Calculated properties

L12 Pt3Ni (under biaxial strain of -0.5% in the (001) plane) was studied in DFT-PBE, where its density of states within about 0.4 eV of the Fermi energy equals 1.456 states/eV per atom, its maximum local spin moment equals 0.865 μB, its strain energy per atom equals 0.637 meV per atom and its average in-plane stress (tensile positive) equals -1.453 GPa.

Within vdW-DF, Ag2V3S6Te [P-62m] (+2.4% uniaxial strain along [1-100], other dimensions held) is found to have a density of states within about 0.4 eV of the Fermi energy of 0.481 states/eV per atom.

Within DFT (LDA), rhombohedral Bi [R-3m] (remark: doubtful) is found to have a density of states within about 0.4 eV of the Fermi energy of 0.160 states/eV per atom.

CsTe2O6 [Fd-3m] was studied in DFT (LDA), where its density of states within about 0.4 eV of the Fermi energy equals 0.066 states/eV per atom.

hexagonal TaMo2N3 [P-6m2, No. 187] was studied in LDA (VWN), where its density of states within about 0.4 eV of the Fermi energy equals 0.404 states/eV per atom.

tetragonal vanadium(IV) oxide (VO2) [I4/mmm, No. 139] (under biaxial strain of +0.5% in the (100) plane) was studied in DFT-r2SCAN, where its density of states within about 0.4 eV of the Fermi energy equals 0.317 states/eV per atom, its spin polarisation near the Fermi level equals 97.75 %, its maximum local spin moment equals 1.049 μB, its strain energy per atom equals 0.107 meV per atom and its average in-plane stress (tensile positive) equals 0.131 GPa.

orthorhombic Lu2Ni3Si5 [Ibam, No. 72] (uniaxial strain ε = +1% along [010]) was studied in DFT-PBE, where its density of states within about 0.4 eV of the Fermi energy equals 0.276 states/eV per atom, its strain energy per atom equals 0.675 meV per atom and its uniaxial tensile stress (negative in compression) equals 1.471 GPa.

trigonal ordered Sn1.5Ge0.5C [P3m1, No. 156] was studied in DFT-r2SCAN, where its density of states within about 0.4 eV of the Fermi energy equals 0.148 states/eV per atom.

Within SCAN, beta-brass (CuZn) is found to have a density of states within about 0.4 eV of the Fermi energy of 0.242 states/eV per atom.

Within DFT-r2SCAN, T2-V5B2Si (uniaxial strain ε = -1% along [001]) is found to have a density of states within about 0.4 eV of the Fermi energy of 0.431 states/eV per atom, a strain energy per atom of 1.444 meV per atom and a uniaxial tensile stress (negative in compression) of -4.034 GPa.

Within DFT-PBEsol, monoclinic Pt7PdGeSi7 [Pm, No. 6] is found to have a density of states within about 0.4 eV of the Fermi energy of 0.250 states/eV per atom.

Within PW91, Ti6SeS5 [P-6m2] (-0.75% biaxial strain in the (0001) plane) is found to have a density of states within about 0.4 eV of the Fermi energy of 0.535 states/eV per atom.